DFT results

Compound, Space group, Case, Theory, Average isomer shift relative to InSb [mm/s]
Y3ScSb4, "P2/c, no. 13", 121Sb Mössbauer spectroscopy, r²SCAN+rVV10, 1.41
BiSb5, "Cc, no. 9", 121Sb Mössbauer spectroscopy, r²SCAN+rVV10, -2.56
Ca8BiSb5, "I-4, no. 82", 121Sb Mössbauer spectroscopy, r²SCAN+rVV10, 1.06
LaSn2Sb2, "Cmcm, no. 63", 121Sb Mössbauer spectroscopy, r²SCAN+rVV10, -0.55
K2Sb2(SO4)F6, P21/c, 121Sb Mössbauer spectrum, r²SCAN, -6.06
CuSb2Xe4F20, "I-4, no. 82", 121Sb Mössbauer spectroscopy, r²SCAN+rVV10, 9.90
Sb4As3, "R-3m, no. 166", 121Sb Mössbauer spectroscopy, r²SCAN+rVV10, -2.82
Ba2Pd3SnSb4, "P-4m2, no. 115", 121Sb Mössbauer spectroscopy, r²SCAN+rVV10, -0.20